At the PBEsol level, the (110) surface of Ag2PdO2 (C2/m) (8.5 Å film) shows a work function of 5.7 eV. According to r²SCAN, the (100) surface of In6Ga2Bi (C2/m) (9.6 Å film) has a work function of 4.0 eV.